{"formula": "glassy InGaZnO₄", "case": "O atom (bonded to 1 In, 1 Ga and 2 Zn; 3.15 Å from the defect) at an O vacancy holding two H (charge 0; as two H on metals; the missing O was bonded to 1 Ga and 2 Zn; nearest metals Zn at 1.5 Å, Zn at 2.7 Å, Zn at 2.8 Å, Zn at 3.5 Å and Ga at 3.5 Å)", "xc": "HSE06 on r2SCAN geometries", "remark": "such values missed their lab check; a learned potential made the glass; the structure isn't a minimum in HSE06; includes a lasting rearrangement of the glass", "¹⁷O C_Q [MHz]": 4.68}